Simulation summary

Formula & Case & Theory & Remark & Electric quadrupole coupling constant C_Q of the O-17 nucleus [MHz] & Electric-field-gradient (EFG) asymmetry η \\
\hline
amorphous InGaZnO4 of low density (5.24 g/cm³) & O atom (bonded to 1 In, 1 Ga and 1 Zn at 1.89 to 2.05 Å), defect-free, quenched sample 4 & r²SCAN & such values missed their lab check; a learned potential made the glass & 4.78 & 0.89 \\